Computed values

crystal; space group; case; theory; remark; result
the gas-phase abstraction TiI4 + CH3 → TiI3 + CH3I; -; -; transition-state theory with Eckart tunneling on r2SCAN-D4//ωB97X-D3(BJ); not checked against measurements; "log10(k∞/cm³ molecule⁻¹ s⁻¹) at 100 °C -18.6; log10(k∞/cm³ molecule⁻¹ s⁻¹) at 200 °C -17.3; log10(k∞/cm³ molecule⁻¹ s⁻¹) at 300 °C -16.5; log10(k∞/cm³ molecule⁻¹ s⁻¹) at 400 °C -15.9"
HF precursor or reactant on a fluorinated monoclinic HfO2(-111) surface with 18.3 fluorine atoms per nm²; -; molecularly adsorbed at 0.76 per nm²; r2SCAN+rVV10; "not checked against measurements; the surface is metastable, as it has a lower form; a bond of the surface opens"; ΔE_ads (negative means binding) -0.82 eV
Y_Hf–V_O defect pair at a 90° head-to-tail domain wall on the (011) plane of ferroelectric Hf0.5Zr0.5O2 (Pca21); -; a twin that exchanges b and c, by the operation (a,c,b), cations ordered in planes that alternate along a, charge +1, defect at (0, 0, 0) and (0.25, -0.25, -0.25) of the non-polar parent's cell, 3-fold O site, one defect per 75 Å² of wall; r2SCAN on r2SCAN+rVV10 geometries; "not checked against measurements; the periodic cell distorts the wall's potential step; uncorrected for its images' field, which can attract the wall"; absolute domain-to-domain energy difference of the defect 0.000 eV
bare AlN(10-10); -; "Al atom (in C2H6Al; bonded to 2 C, and to 2 N of the surface) of reacted AlMe3 (split into C2H6Al (on Al and N) and CH3 (on Al)), coverage 1.08 per nm²"; HSE06 ΔSCF on r2SCAN+rVV10 geometries; "not checked against measurements; other products may be lower"; EB(Al 2p3/2) − EB(Al 2p3/2, Al bonded to 3 C in gaseous AlMe3) -0.81 eV
amorphous silicon nitride with 20 at.% incorporated H (SiN:H, simulated as Si44N62H26); -; reaction Si-N + NH3 → Si-NH2 + H-N of one molecule with one Si-N bond, at one 1.78 Å bond picked for a low transition state, with the attacked Si bonded to 1 H and 3 N, and the leaving N to 3 Si at angles of 107° and 120° to the bond, in the product; r2SCAN+rVV10; the glass is a bond-switching model; "Si–N distance (attacked atom to leaving atom) 3.34 Å; distance of the molecule's nitrogen atom from the attacked silicon atom 1.73 Å; interatomic distance between the reacting molecule's N and the migrating H 2.48 Å; distance between the leaving N and the transferred H 1.01 Å"
clean (110) facet of Mo; -; "MoOCl4 adsorbed on a full inhibitor layer of butanal (bound by butanal → C4H7O* + ½ H2; 5.9 per nm²), supercell area 1.54 nm², p_gas = 10 Pa"; transition-state theory on r2SCAN+rVV10; "not checked against measurements; each molecule is taken to wait as the bound ion; the adsorbed precursor is ionized, so this holds only at about one per cell; with estimated vibrations"; log10 of the equilibrium site occupancy (fraction of sites) by the intact molecule at 400 °C, neglecting reactions 0.0
4H-SiC; P63mc; Hf on C's site, 4H polytype, hexagonal (h) C site, neutral, Hf relaxed off the site, like an interstitial beside a vacancy, 1e20 defects/cm³, 300 K, relaxation-time approximation; PBEsol (partly with r2SCAN force constants) + T-matrix and Boltzmann transport; "the same calculation in r2SCAN missed its lab check; from a small supercell, whose images affect the defect strongly; rough, as it relaxed to another structure than r2SCAN's; that move may be an artifact of one k-point; rough, as its distortion may be an artifact of one k-point"; "ν at 50% cumulative κL 5.0 THz; cutoff phonon mean free path for 50% accumulation of κ_lat 50 nm"
amorphous InGaZnO4 (cooled at 270 K/ps); -; "O atom (bonded to 2 In and 2 Zn; 3.32 Å from the defect) at an O vacancy holding two H (charge +2; as one H on metal and a hydroxyl; the missing O was bonded to 1 In, 1 Ga and 2 Zn; nearest metals Ga at 1.8 Å, Zn at 2.1 Å, In at 2.3 Å, Zn at 2.5 Å and Zn at 3.3 Å)"; HSE06 on r2SCAN geometries; "such values missed their lab check; a learned potential made the glass"; C_Q(¹⁷O) 2.53 MHz
excess Tl atom in non-crystalline SiO2; -; averaged over the lowest-energy site in each cell; r2SCAN+rVV10 on r2SCAN geometries; "not checked against measurements; a learned potential made the glass; a charge between them is left out, as it didn't stay on the guest; inside a band"; (+3/+1) charge transition level above the VBM -1.35 eV
bare Co(0001); -; Mo(C6H6)2 adsorbed, 0.84 nm² cell; r2SCAN+rVV10; "crowded by its periodic images; the adsorbed molecule has a nearly broken bond"; "shortest Mo–Co distance between the molecule and the surface (Mo in the molecule, Co in the surface) 2.51 Å; shortest C–Co distance between the molecule and the surface (C in the molecule, Co in the surface) 2.03 Å; adsorption-induced elongation of the molecule's longest-stretched Mo-C bond 135 %; net Bader charge of the adsorbed molecule -0.40 e"
wurtzite GaN; P63mc; Si on Ga's site next to interstitial H, charge 0, Cs symmetry, local vibrational mode: the 5th highest of 11; DFT (r2SCAN); may lie within the host's longitudinal optical band; "fraction of the mode's kinetic energy on an N atom 1.82 Å from the defect's Si (largest fraction among 3 such atoms) 0.27; fractional contribution of the defect's silicon atom to the kinetic energy of the mode 0.20; KE(N)/KE(mode) for N at 1.82 Å from defect Si (2nd highest ratio of 3 such atoms) 0.14; kinetic energy distribution (KED) fraction for the 3rd most contributing of 3 N atoms located 1.82 Å from the defect Si 0.04; polar angle θ of the displacement relative to c (defect Si) 46 degrees"
gaseous CCl; -; name: chloromethylidyne radical; r2SCAN-D4//ωB97X-D3(BJ); -; adiabatic ionization energy (AIE) 9.10 eV
Sc-Al compound ScAl; Pm-3m; Cl trapped at a vacancy of Sc; PBEsol on rescaled r2SCAN geometries; not checked against measurements; "base-10 logarithm of the number of vacancies per host atom needed to bind half of the chlorine atoms at 100 °C -16.0; base-10 logarithm of the number of vacancies per host atom needed to bind half of the chlorine atoms at 400 °C -9.5; base-10 logarithm of the number of vacancies per host atom needed to bind half of the chlorine atoms at 800 °C -6.5"
zinc blende Si0.5Ge0.5; -; H_i, an ordered alloy, charge +1, atom: Si with 1 H at 1.56 Å and 3 Ge at 2.38 Å, 1.6 Å from the defect; r2SCAN ΔSCF; "such values missed their lab check; one k-point can split like atoms by about 0.3 eV; the frozen core may make Si's shifts 10 to 20% too large; less sure, as charge may have moved towards the hole"; final-state relaxation contribution to the Si 2p BE shift from the perfect-lattice value 0.00 eV
Rh; Fm-3m; free-standing 0.76 nm thick (100) film, 4 atomic layers thick, top surface covered by an ordered chlorine overlayer at 6.9 atoms nm⁻², T = 300 K, current ∥ [011]; RPBE on rescaled r2SCAN geometries; "not checked against measurements; for the clean film: functionals differ widely on its moments"; ballistic conductance normalized to the clean-film value in the same crystallographic direction 0.686
monolayer GaSe-type AlS on a polar monolayer of CuInP2S6; -; √3×√3 on 1×1 cells, rotated by 30°, the polar layer strained to fit, the polar layer's dipole away from GaSe-type AlS, which lies on its side without the Cu; r2SCAN+rVV10; not checked against measurements; "valence band maximum relative to the vacuum above (at 0.73 of the way from Γ to M in the supercell's folded zone) -6.360 eV; layer 1 contribution to the VBM (layers counted from the bottom) 8 %; layer 2 contribution to the VBM (layers counted from the bottom) 92 %; E_CBM − E_vac (top-side vacuum, Γ of the supercell BZ) -4.590 eV; fraction of the CBM probability density in layer 1 from the bottom 99 %; fraction of the CBM probability density in layer 2 from the bottom 1 %"